Ba6 Ca1 Sr5 (C2/m) by PBEsol (remark: doubtful: it relaxed to a cell whose proportions differ from the given one's by over 8%) => density of states within about 0.4 eV of the Fermi level 1.475 states/eV per atom
La2PtPd5 (Pbam), neutral La-on-Pd antisite (site 3 of 3), 32-atom cell by r2SCAN+SOC => density of states within about 0.4 eV of the Fermi level 0.237 states/eV per atom
Ga2 O4 V1 (Imma), neutral O self-interstitial, cell size N_atoms = 28 by HSE06 => density of states within about 0.4 eV of the Fermi level 0.015 states/eV per atom, net spin moment of the cell 0.000 μB, largest spin moment on one atom 2.266 μB
C2 Hf4 N5 Zr3 (Cm) by HSE06 => density of states within about 0.4 eV of the Fermi level 0.233 states/eV per atom
Co8 Ni1 (I4/mmm), neutral antisite Ni on the Co sublattice (next to 11 Co and 1 Ni), cell size N_atoms = 27 by WC => density of states within about 0.4 eV of the Fermi level 1.158 states/eV per atom, spin polarisation near the Fermi level -66.32 %, net spin moment of the cell 40.63 μB, largest spin moment on one atom 1.729 μB
Ag1 Si1 Sr1 (I4̄m2) by r²SCAN => density of states within about 0.4 eV of the Fermi level 0.522 states/eV per atom
Fe1 Mn1 P2 Zr1 (I4̄m2) by r2SCAN+SOC => density of states within about 0.4 eV of the Fermi level 0.538 states/eV per atom
1T-NbSe₂ (P3̄m1), Y dopant on a Nb site, 1 of 9 replaced by HSE06 => density of states within about 0.4 eV of the Fermi level 0.435 states/eV per atom
Ca1 La3 Pd12 (P4/mmm) by r²SCAN => density of states within about 0.4 eV of the Fermi level 0.419 states/eV per atom
O6 U1 V2 (P3̄1m) by PBEsol+SOC (remark: doubtful) => density of states within about 0.4 eV of the Fermi level 0.712 states/eV per atom
Pt1 Rh1 Si1 (F4̄3m) by r2SCAN+rVV10 => density of states within about 0.4 eV of the Fermi level 0.310 states/eV per atom
Al8C3N4 (R-3m), Mn substituting for Al (next to 1 C and 3 N), 1 in 24 by r²SCAN => density of states within about 0.4 eV of the Fermi level 0.108 states/eV per atom, spin polarisation near the Fermi level 44.78 %, largest spin moment on one atom 3.460 μB